Simulation summary

K3La2PrS6 in C2/m
functional: r2SCAN+rVV10
heat of formation: -2.18 eV per atom

BaMg4Al in Pmma
functional: DFT (r2SCAN)
heat of formation: -0.07 eV per atom